crystal & system & theory & remark & log10(uptake rate on H-terminated Si / uptake rate on SiOCH) at 250 °C (lower bound) & log10(uptake rate on H-terminated Si / uptake rate on SiOCH) at 400 °C (lower bound) & log10(uptake rate on H-terminated Si / uptake rate on SiOCH) at 550 °C (lower bound) & upper limit on the base-10 logarithm of the ratio of precursor uptake rates on hydrogen-passivated silicon versus SiOCH at 250 °C & upper limit on the base-10 logarithm of the ratio of precursor uptake rates on hydrogen-passivated silicon versus SiOCH at 400 °C & upper limit on the base-10 logarithm of the ratio of precursor uptake rates on hydrogen-passivated silicon versus SiOCH at 550 °C \\
\hline
Si(100)-(2×1), with one H on each dimer atom versus methylated amorphous SiO2 (a model of SiOCH), with 2.8 Si-CH3 and 1.4 OH per nm² & initial uptake of SiH2I2 with no inhibitor, at 10 Pa precursor & transition-state theory on r2SCAN+rVV10 (no better than guessing on published processes) & this method missed its lab check on sticking probabilities; first steps on ideal surfaces, not a film's selectivity; one patch of a glass that a learned potential made; the limits are for a further step that takes 1 s or no time; the slab may have a lower form; this approach missed its lab check on selectivity; uptake on H-terminated Si is rough & -7.3 & -5.2 & -3.9 & -5.4 & -3.8 & -2.7 \\